First-principles data

According to r2SCAN+rVV10, Si2O3Te (P21) has an energy of formation of -2.16 eV/atom.